First-principles data

α-cristobalite SiO2(101) with 4.9 single silanols per nm², band of the O-H stretch of hydrogen-bonded OH bonded to Si (one mode per cell) at the reacting site before the step O-Hf(C5H5)2Cl* + H2O → O-Hf(C5H5)2(OH)* + HCl (earlier: HfCp2Cl2 binds at O-H and loses Cl as HCl), 1.6 nm² cell by r²SCAN+rVV10 (remark: such values missed their lab check in r2SCAN+rVV10; rough for a hydrogen-bonded group) → anharmonic vibrational frequency in the Morse approximation 3330 1/cm